{"formula": "Ta substituting for Al at the Σ5 (210)[001] symmetric tilt grain boundary in L12 Al3Sc", "case": "substituting for Al 3.9 Å from the boundary plane, one solute atom per 1.12 nm²", "xc": "r2SCAN meta-GGA", "remark": "not checked against measurements", "solute segregation energy, referenced to a substitutional site in bulk Al3Sc (negative values favour segregation) [eV]": -0.45}